- SrPbS2 (space group R-3m), neutral Pb-site vacancy (V_Pb): r2SCAN+rVV10 with the RPA's correction energy of a vacancy of Pb with the RPA's correction 3.73 eV